Computed values

Q: What does PET-OMAD-S (machine-learned potential) give for Nb4MgC2As (P-6m2) (remark: without LO-TO splitting)?
A: The ω_max(Γ) is 628 cm⁻¹.

Q: What does DFT (PBEsol) give for MgHf3Ir2NiIn2 (Amm2) (remark: without LO-TO splitting)?
A: The ω_max(Γ) is 319 cm⁻¹.